Computed values

Formula & Symmetry & Case & Theory & Remark & Electron affinity (EA) [eV] & experimental value \\
\hline
ordered Ga0.5Al0.5N & Pmn21 & (100) facet, 7.9 Å film & HSE06@PBE & - & 3.11 & - \\
Be3MgO4 & Cm & (010) facet, 4.3 Å film & GGA-PBE & - & 2.18 & - \\
ordered GaSe0.5S0.5 & P3m1 & nanosheet, 3 layers & LDA & doubtful & 3.78 & - \\
K3Na2Cl5 & Immm & (010) surface, 9.1 Å film & LDA & - & 1.74 & - \\
ordered Mg0.25Zn0.75O & Amm2 & (010) facet, 11.9 Å film & PBE+D3 & - & 5.82 & - \\
AlB2N2P & Imm2 & (100) facet, 8.0 Å film & r²SCAN & - & 4.22 & - \\
CuInSSe & P3m1 & (11-20) surface, 8.0 Å film & GGA-PBE & - & 4.49 & - \\
Cd2Sb2Sr & P-3m1 & (11-20) facet, 4.7 Å film & r²SCAN & - & 3.05 & - \\
CdMgS5Zn3 & R3m & (11-20) facet, 3.9 Å film & revPBE+D3(BJ) & - & 2.89 & - \\
w-AlN & - & (10-10) facet, 10.8 Å film & GGA-PBEsol & - & 3.08 & AlN (wurtzite, P63mc): electron affinity = 1.9 eV (298 K) \\
GaS & P-6m2 & nanosheet, 2 layers & LDA & - & 3.95 & - \\
AgAsO2 & C2 & (001) surface, 6.3 Å film & GGA-PBEsol & - & 2.94 & - \\
wurtzite SZn & - & (10-10) facet, 13.1 Å film & PBE+D3 & - & 3.60 & SZn (phase not stated): electron affinity = 3.9 eV (300 K) \\
S4SnZr & C2/m & nanosheet, 2 layers & PBE+D3(BJ) & - & 6.25 & - \\
alpha-Bi2Se3 & - & nanosheet, 3 layers & PBE+D3(BJ) & - & 5.11 & - \\
ordered SnSe0.5S1.5 & P-3m1 & nanosheet, 2 layers & LDA & - & 5.57 & - \\
CuPt-ordered Ga0.5Al0.5As & R3m & (11-20) facet, 6.0 Å film & revPBE+D3(BJ) & - & 4.83 & - \\
Sb4S3Te3 & Cm & sheet, 2 layers & PBE+D3(BJ) & doubtful & 4.04 & - \\
ordered W0.5Mo0.5O3 & Pmc21 & nanosheet, 3 layers & GGA-PBE & doubtful & 8.53 & - \\
GeN4Si2 & P21/m & (010) facet, 7.4 Å film & HSE06@PBE & - & 4.48 & - \\
GaTe & - & nanosheet & GGA-PBEsol & - & 3.90 & - \\
AlPN2 & - & sheet & PBE+D3(BJ) & - & 4.75 & - \\
AgGaSeTe & P3m1 & (11-20) surface, 7.7 Å film & LDA & doubtful: the cells may differ in a second way, such as a distortion that only some of them made, so their differences needn't come from the stated change & 4.61 & - \\
PbSeSn4Te4 & I4mm & (110) facet, 12.8 Å film & r²SCAN & - & 3.63 & - \\
IIn & Cmcm & nanosheet, 2 layers & rev-vdW-DF2 & - & 3.22 & - \\
AlAs2Ga2P & I-4m2 & (100) facet, 5.9 Å film & GGA-PBE & - & 4.87 & - \\
SSeSi & P3m1 & nanosheet, 3 layers & optB88-vdW & doubtful & 6.02 & - \\
AsClInLi & R3m & (11-20) facet, 6.3 Å film & SCAN & - & 3.95 & - \\
AlB3Ga2N6 & Cm & (010) facet, 4.3 Å film & HSE03 & - & 3.87 & - \\
InGaSeTe & R3m & sheet, 3 layers & LDA & doubtful & 3.91 & - \\
zinc-blende InSb & F-43m & (110) surface, 11.4 Å film & RPBE & - & 3.59 & electron affinity = 4.59 eV (single crystal, (110) face, photoelectric threshold minus gap) \\
HgS & - & (110) surface slab, about 12 Å thick, with Se for the outermost S & LDA & - & 5.20 & - \\